Crystal & Space group & Case & Method & Result \\
\hline
orthorhombic AgAuCu$_4$Sn$_2$ & Amm2 & neutral point defect Sn$_{\mathrm{Cu}}$ (site 1 of 2), 32-atom cell, from the pure elements & PBEsol & formation energy 1.23 eV \\
MnFe8 & I4/mmm & (100) surface, 8.4 Å film & PBEsol & net magnetic moment μ 2.14 μ_B/atom \\